First-principles data

atomic Si adsorbed on Co/Si-terminated CoSi(100) precovered with 14.1 Si per nm², 1.56 nm² cell by optB88-vdW//rev-vdW-DF2 (remark: the same calculation in rev-vdW-DF2 missed its lab check on clean surfaces; an adsorbed state may be short-lived) -> formation energy (against SiH4(g) and H2(g)) 0.06 eV
bare monoclinic HfO2(-111), ordered monolayer of the phosphonic acid C18H39O3P (R-PO(OH)2 → RPO3H* + H*, R = octadecyl, H* on a surface anion), 2.29 molecules per nm², 1 per cell by optB88-vdW on rev-vdW-DF2 geometries (remark: this kind of calculation missed its lab check; such changes were mostly too negative; protons moved, so the layer isn't quite the equation's product) -> change in work function on coating (the step in the vacuum level, with no band bending) -1.27 eV
CH3Cl adsorbate on NbSi2(10-12), Si-terminated by rev-vdW-DF2 -> shortest bond from adsorbate Cl to surface Nb 2.79 Å, longest C-H bond length within the adsorbate 1.10 Å, C-Cl bond length within the adsorbate 1.81 Å
rutile (titania), O vacancy defect neighboring a Ti vacancy defect, charge -1, spin 1/2, about C1 symmetry, nucleus: O with 3 Ti at 1.89 to 2.07 Å, 2.84 Å from the atom with the most spin by r²SCAN on HSE06 geometries (remark: this charge is never the stable one) -> quadrupole coupling eQVzz/h of ¹⁷O 1.45 MHz, net spin on the atom (in its Voronoi cell) 0.024 electrons
m-HfO2(001)/a-SiO2 heterostructure, Hf atom (bonded to 7 O at 2.04 to 2.43 Å; 2.5 Å from the defect's centre; 0.7 Å into the monoclinic HfO2 from the interface) at interstitial H (charge +1; 0.4 Å into the amorphous SiO2 from the interface) in a stack by HSE06 (remark: one small model of the interface) -> intrinsic-atomic-orbital (IAO) charge of Hf (ground state) 1.67 e
antiparallel bilayer of boron phosphide on MoS2 sliding from AbA Ba to AbA Cb stacking, stacking listed bottom to top, anions in uppercase, layers strained to a common in-plane lattice constant by optB86b-vdW (remark: not checked against measurements; sensitive to the choice of valence shells) -> interlayer binding energy (in AbA Cb stacking) 25.49 meV/Å², sliding barrier (out of AbA Cb stacking) 28.65 meV per unit cell, sliding barrier per area (out of AbA Cb stacking) 3.257 meV/Å², sliding barrier (out of AbA Ba stacking) 0.31 meV per unit cell, peak interlayer shear stress (out of AbA Cb stacking) 601 MPa
H-passivated Si0.5Ge0.5(100)-2×1 surface with one H atom per dimer atom, loss peak (mostly the Ge-H stretch of GeH bonded to three Si) in the infrared difference spectrum (after less before, reacting groups only, field normal to the surface, 20 cm-1 line width) of the step Si-H* + MoO2Cl2 → Si-MoO2Cl* + HCl, 1.2 nm² per periodic cell by r²SCAN+rVV10 (remark: one random arrangement of the alloy; the product may have lower forms) -> harmonic wavenumber 2066 cm-1
H-terminated Si(100)-(2×1) (one H per dimer atom), Br atom (bonded to Si of the surface; one of 2 alike) of reacted Br2 (split into 2 × Br (on Si)), surface coverage 0.85 nm⁻² by PBEsol ΔSCF on r²SCAN+rVV10 geometries (remark: its lab check passed, but had no case like this; other products may be lower) -> core-level Br 3d5/2 binding energy (from the vacuum level of the adsorbate-free surface, calibrated to one measured line) 74.04 eV
bare RuAl(110), surface Ru atom (bonded to 6 Al and 4 Ru, and to C of the adsorbate; 0.1 Å above the adsorbate-free surface's top heavy atom) beside intact adsorbed CF3, coverage 1.00 per nm² by r²SCAN ΔSCF on r²SCAN+rVV10 geometries (remark: its lab check passed, but had no case like this; its calibration, in a metal, may not carry over; at best metastable, as a reacted form is lower) -> core-level Ru 3d5/2 binding energy (from the Fermi level, calibrated to one measured line) 279.01 eV
wolfram (space group Im-3m, no. 229), edge dislocations with b = 1/2⟨111⟩, slip vector 1/2⟨111⟩ on (110), line sense along ⟨112⟩, dipole configuration with 24 Å between the two cores by PBEsol (remark: not checked against measurements) -> lowest change in an atom's Voronoi volume from the bulk (at the core) -5.0 %, highest change in an atom's Voronoi volume from the bulk (at the core) 16.7 %, width holding 25% to 75% of the edge component's slip 5.1 Å
Bi on Se's site in free-standing monolayer SnSe (puckered) by HSE06 (remark: an unsure charge correction; such values missed their lab check) -> transition level above valence band (+2/+1) -0.12 eV, transition level below conduction band (+2/+1) 1.72 eV, transition level relative to the vacuum level (+2/+1) -4.90 eV
slab model of the orthorhombic Pca21 ZrO2 (110) surface (free-standing, 8 cation layers), c as the polar axis, 3 surface oxygen exchanged one-for-one for NH on each side per 37 Å² cell by r²SCAN+rVV10 (remark: not checked against measurements; sensitive to the arrangement of H) -> mean cation Bader charge in cation layer 1 (counted from the face with the higher vacuum level) 2.52 e, mean cation Bader charge in cation layer 2 (counted from the face with the higher vacuum level) 2.61 e, mean cation Bader charge in cation layer 3 (counted from the face with the higher vacuum level) 2.67 e, mean cation Bader charge in cation layer 4 (counted from the face with the higher vacuum level) 2.68 e, mean cation Bader charge in cation layer 5 (counted from the face with the higher vacuum level) 2.68 e, mean cation Bader charge in cation layer 6 (counted from the face with the higher vacuum level) 2.67 e
a-InGaZnO4, O atom (bonded to 3 In; 3.22 Å from the defect) at interstitial H (charge -1; as H on metal; nearest metals In at 1.8 Å, Zn at 2.0 Å, In at 2.2 Å, In at 2.7 Å and Zn at 2.8 Å) by HSE06 on r²SCAN geometries (remark: such values missed their lab check; a learned potential made the glass; usually not the lowest form at this charge) -> quadrupole coupling C_Q of ¹⁷O 5.85 MHz
dissociation of adsorbed CCHCHCHCCHO into adsorbed CCCHCHCCHO and H on Mo(111) by harmonic transition-state theory on optB88-vdW//rev-vdW-DF2 (remark: the same calculation in rev-vdW-DF2 missed its lab check on barriers) -> log10 of the forward rate constant in s⁻¹ (200 °C) 10.5, log10 of the forward rate constant in s⁻¹ (300 °C) 11.0, log10 of the forward rate constant in s⁻¹ (400 °C) 11.3, log10 of the backward rate constant in s⁻¹ (300 °C, per site at unit coverages) 4.4
zinc blende gallium(III) arsenide (space group F-43m, no. 216), Cl replacing As, under the most favourable growth conditions for the dopant, Δμ_Cl = -1.82 eV and Δμ_As = -0.9 eV relative to the elemental phases by r²SCAN with HSE06 band edges (remark: not checked against measurements) -> formation energy with Fermi level at valence band top (charge +2) 0.41 eV, formation energy with Fermi level at valence band top (charge +1) 1.56 eV, formation energy with Fermi level at valence band top (charge 0) 2.47 eV, formation energy with Fermi level at valence band top (charge -1) 3.97 eV, formation energy with Fermi level at valence band top (charge -2) 5.68 eV, formation energy with Fermi level in mid gap 1.77 eV
gaseous GeCl(CO), name: carbonylchlorogermanium by ωB97M-V//ωB97X-D3(BJ) (remark: not checked against measurements) -> adiabatic ionization energy 7.16 eV
molybdenum dichloride (space group Cmce, no. 64) by rev-vdW-DF2 (remark: not checked against measurements) -> harmonic free energy of formation at 200 °C (from solid Mo and Cl2 gas at 1 bar) -0.796 eV/atom, harmonic free energy of formation at 300 °C (from solid Mo and Cl2 gas at 1 bar) -0.741 eV/atom, harmonic free energy of formation at 400 °C (from solid Mo and Cl2 gas at 1 bar) -0.687 eV/atom
reaction [InCl3(H2O)3](aq) ⇌ [InCl3(OH)(H2O)2]⁻(aq) + H⁺(aq) by ωB97M-V/SMD//B3LYP-D4 with no outer waters and a literature proton hydration energy (remark: this method missed its lab check; the method's mean absolute error on like measurements is 4.1 log units) -> pKa at 25 °C 4.9, standard Gibbs energy of reaction at 25 °C 28.2 kJ/mol
a (100) superlattice of anatase TiO2 and HfO2, 1 and 1 cation planes in turn, stress-free, space group P21/m by HSE06 on r²SCAN+rVV10 geometries (remark: not checked against measurements) -> computed band gap 4.08 eV
hydroxylated β-Ga2O3(010) surface (5.8 terminal OH nm⁻², 5.8 bridging OH nm⁻²), reaction O-H* + Hf(NMe2)4 → O-Hf(NMe2)3* + HNMe2 (first ligand exchange), in-plane supercell area 1.37 nm² by HSE06-D3(BJ)//r²SCAN+rVV10 (remark: not checked against measurements; other bonds change too) -> reaction energy (from the separated reactants to the separated products) -1.65 eV, reaction energy (from the separated reactants to the adsorbed products, before desorption) -2.51 eV, desorption energy of the gaseous product 0.86 eV
In-Zn-O in the amorphous phase (In:Zn at. ratio 1:1), Zn atom (bonded to 5 O; 2.37 Å from the defect) at interstitial H (charge -1; as a hydroxyl; nearest metals Zn at 2.4 Å, Zn at 2.4 Å, Zn at 2.5 Å, In at 2.7 Å and In at 3.0 Å) by r²SCAN (remark: such values missed their lab check; a learned potential made the glass; it may ionize in a larger cell; metals trap two of the electrons, and in HSE06 such forms are almost never as stable as charge +1) -> quadrupole coupling C_Q of ⁶⁷Zn 22.5 MHz, field-gradient asymmetry η 0.77
[ZrCl6]2- (solvent: water), geometry: octahedral, multiplicity: 1 by B3LYP-D4/C-PCM with no outer waters -> bond length from Zr to Cl 2.502 Å
ordered Hf0.5Zr0.5O2 (space group Pc, no. 7), Co replacing Hf, total magnetization (μB): 4 for q = -1, 3 for q = -2 by DD-r²SCAN (remark: the host also self-traps holes; such values missed their lab check) -> emission width at 0 K (hole capture at charge -2) 0.50 eV
quartz (silicon dioxide) (space group P3_221, no. 154), B replacing Si, charge 0, spin 1/2, about C1 symmetry, nucleus: B with 3 O at 1.37 Å, part of the defect, 2.39 Å from the atom with the most spin by r²SCAN on HSE06 geometries -> quadrupole coupling eQVzz/h of ¹¹B 3.37 MHz, net spin on the atom (in its Voronoi cell) -0.003 electrons
S at the fcc Cu Σ5 (210)[001] symmetric tilt GB, solute coverage of one atom per 0.86 nm² by RPBE (remark: only its sign in r2SCAN was checked against measurements) -> Rice-Wang change in the work of separation per solute atom (negative if embrittling) (solute left where the cleavage finds it) -1.25 eV
V_O defect in amorphous In-Ga oxide, In/Ga = 1/2, average of 4 sites, O surrounded by 2 In + 2 Ga by HSE06 (remark: a learned potential made the glass; probably too shallow; leaves out levels buried in the valence band; some of its traps are shallow in r2SCAN, and may ionise in a larger cell) -> filled Kohn-Sham defect level relative to the conduction band minimum (charge 0) -1.60 eV
diamond-cubic Ge (space group Fd-3m), Bi on Ge's site next to a vacancy of Ge, net spin 1 μB at charge 0 and 2 μB at charge -1 by HISS (remark: the spin is unsure; such values missed their lab check) -> emission width at 0 K (electron capture at charge 0) 0.09 eV, emission width at 0 K (hole capture at charge -1) 0.07 eV
the gas-phase reaction Rh(hfac)(chd) → Rh(hfac) + chd, chd: 1,3-cyclohexadiene, hfac: hexafluoroacetylacetonato by ωB97M(2)//PBE0-D3(BJ) (remark: not checked against measurements; a ground state's spin is unsure) -> bond dissociation enthalpy at 298 K 358.1 kJ/mol
Rh(211) with an adlayer of B atoms, slab cell with a surface area of 1.07 nm² by rev-vdW-DF2 -> work function (0.9 per nm²) 5.20 eV, mean Bader charge per adsorbate (0.9 per nm²) 0.22 e
gas-phase ion-pair formation e⁻ + n-C3F7OCF=CF2 → CF3CF2CFOCFCF2⁺ + F⁻ + e⁻, parent molecule: perfluoro(propyl vinyl ether) by r²SCAN-D4//ωB97X-D3(BJ) (remark: not checked against measurements) -> thermochemical threshold energy at 0 K 9.68 eV
nitrogen–calcium neutral-atom pair in isolation, lowest-energy state found, classical scattering from the repulsive branch, as a function of c.m. collision energy by scalar-relativistic MP2 (remark: not checked against measurements; less sure, as one determinant describes the pair poorly; the basis may hold a barely bound electron too tightly) -> momentum-transfer cross section (at 300 eV) 1.17 Å², momentum-transfer cross section (at 1000 eV) 0.512 Å², momentum-transfer cross section (at 3000 eV) 0.202 Å²
gas-phase reaction CH3NNH → CH3 + NHN by a collision-limit estimate on r²SCAN-D4//PBE0-D3(BJ) with Lindemann falloff (remark: not checked against measurements) -> log10 of an upper bound on the rate constant in s⁻¹ (300 °C, in 100 Pa of N2) -3.5